Simulation summary

Cu2ZnSnS4 (space group I-4), Mo substituting for Sn, 1 in 5 by DFT (PBEsol) => total spin magnetic moment of the cell 1.998 Bohr magnetons, highest spin moment of any atom 1.127 Bohr magnetons
I2 O1 S1 Zr1 (space group P-1) by SevenNet-l3i5+D3(BJ) (machine-learned potential) => Voigt–Reuss–Hill shear modulus 6.70 GPa, Hill Young's modulus EH 17.94 GPa, highest Γ-point phonon frequency of the simulation cell 655.0 cm^-1, mixing enthalpy with respect to P-1 ZrS2I2 and P-1 ZrO2I2 -70.63 meV atom⁻¹, Voigt-Reuss-Hill Poisson ratio ν_VRH 0.340
Ni4 Si1 (space group I4/m), (110) surface plane, 11.5 Å thick film by hybrid DFT (HSE06) => electron work function 4.45 eV
GeBi4Te7 (space group P-3m1), Sr substituting for Bi (site 2 of 2), 1 in 16 by rVV10 => substitutional energy -2.12 eV
Ge1 Si2 Sn1 (space group P2/m), silicon-site aluminum (Al_{Si}) (next to 1 Ge and 3 Si), 1-in-16 replacement by SOGGA => substitutional energy -0.12 eV
Cd1 Mg2 O6 Sn3 (space group P1), oxygen-site nitrogen (N_{O}) (site 2 of 3), 1-in-12 replacement by r²SCAN+D3(BJ) => computed width of the largest electronic gap close to EF 1.249 eV, computed HOMO-LUMO energy gap ΔEHL 0.198 eV
SmCo2B2 (space group I4/mmm) by HSE12 => computed band gap 0.00 eV
Fe3Ge (space group Fm-3m), (110) surface, 6.0 Å film by DFT (PBEsol) => electron work function 4.79 eV
Ag2 Sb1 Sc1 (space group P4/mmm), scandium-site tantalum (Ta_{Sc}), 1-in-8 replacement by r²SCAN+D3(BJ)-ATM+SOC (remark: doubtful) => substitutional energy 2.75 eV
Cr1 Rh1 Ti2 (space group P4/mmm), (110) surface plane, 10.6 Å thick film by DFT (r2SCAN) => E_surf 2.03 J/m^2
Ti2Pd3Te8Se2 (space group P3m1) by rVV10 => average DOS within approximately ±0.4 eV of the Fermi level 0.675 states/eV per atom
Ca2 In3 Rh1 (space group P6_3/mmc), (10-10) surface plane, 15.3 Å thick film by PET-OMat-S (machine-learned potential) => E_surf 0.59 J/m^2
L10 CoPt (space group P4/mmm), sodium at the cobalt position, 1 out of 16 by DFT (PBEsol) => substitutional energy 1.17 eV
ZrTi2SnS8 (space group P2/m), neutral Sn interstitial, 24-atom cell, from the pure elements by DFT (LDA) (remark: doubtful: it includes the strain energy of another functional's geometry) => defect formation energy -0.53 eV
rock-salt americium phosphide, (001) surface plane, 11.3 Å thick film by DFT (PBEsol) => spin polarisation near the Fermi level 99.32 %, highest spin moment of any atom 5.839 Bohr magnetons
Al6 Co1 Cu2 Ru1 (space group P3m1), neutral vacant copper site (Vac_{Cu}) (next to 8 Al and 3 Ru), 40-atom host supercell by DFT (r2SCAN) => average DOS within approximately ±0.4 eV of the Fermi level 0.403 states/eV per atom
Cd2Hg4Se3Te3 (space group Cm), neutral Hg vacancy (next to 1 Se and 3 Te), 36-atom cell, from the pure elements by DFT (LDA) (remark: doubtful: it includes the strain energy of another functional's geometry) => defect formation energy 2.36 eV
Al1 As1 Ga6 Sb6 (space group R3m) by GAM => average DOS within approximately ±0.4 eV of the Fermi level 0.050 states/eV per atom
Cu2 Ni1 Si1 (space group I-4m2), (100) surface plane, 7.2 Å thick film by DFT (PBEsol) => computed band gap 0.00 eV
Br4 Hg1 In2 Pb1 (space group C2/m) by DFT (r2SCAN) => enthalpy of formation -0.87 eV atom⁻¹
As1 Ba1 Cd1 F1 (space group P4/nmm) by hybrid DFT (HSE06) => computed band gap 1.71 eV
Co3 Cu3 Ni2 (space group R3m) by r²SCAN+rVV10 => average DOS within approximately ±0.4 eV of the Fermi level 0.774 states/eV per atom, spin polarisation near the Fermi level -59.40 %, highest spin moment of any atom 1.943 Bohr magnetons
Al4 As1 In3 P6 (space group Cm), aluminum-site germanium (Ge_{Al}) (site 3 of 4), 1-in-12 replacement by MACE-MPA-0 (machine-learned potential) => substitutional energy 1.49 eV
Sc1 Zn2 Zr1 (space group Fm-3m), (110) surface plane, 7.0 Å thick film by DFT (PBEsol) => average DOS within approximately ±0.2 eV of the Fermi level 1.042 states/eV per atom